{"compound": "H-terminated Si(100)-(2×1) (one H per dimer atom)", "system": "S atom (in O2S; bonded to 2 O, and to Si of the surface) of reacted SO2 (inserted into a surface Si-Si bond), coverage 0.85 per nm²", "method": "HSE06 ΔSCF on r2SCAN+rVV10 geometries", "remark": "not checked against measurements; other products may be lower; less sure, as electrons probably drifted into a level that the hole pulls down", "S 2p3/2 core-level shift with respect to S bound to 2 O atoms in gaseous SO2 [eV]": -4.89}
{"compound": "Ir(111)-(2×2) with 0.25 ML of O in fcc sites", "system": "S atom (bonded to 3 Ir of the surface) of adsorbed atomic S, coverage 0.98 per nm²", "method": "r2SCAN ΔSCF on r2SCAN+rVV10 geometries", "remark": "not checked against measurements", "work-function-corrected S 2p3/2 binding energy shift vs. S with 2 bonded H neighbours in H2S vapour (Φ of the adsorbate-free surface added) [eV]": -2.54, "initial-state S 2p3/2 binding energy shift (vs. S bound to 2 H in gaseous H2S, work function of the adsorbate-free surface added) [eV]": 2.23, "S 2p3/2 binding-energy shift due to final-state effects, relative to sulfur bonded to 2 hydrogen atoms in gaseous H2S, after adding the work function of the surface without adsorbates [eV]": -4.77}